DFT results

We ran DFT (LDA) on HfSiN2O (Cc, no. 9) and found that its mean distance from the Hf site to its 4 nearest neighbours is 2.036 Å.

We ran DFT-PBEsol on HfSiO4 (C2, no. 5) and found that its mean distance from the Hf site to its 4 nearest neighbours is 1.926 Å.

When GeHf2N4 (P21/m, no. 11) is calculated with DFT (LDA), the mean distance from the Hf site to its 4 nearest neighbours is 2.040 Å.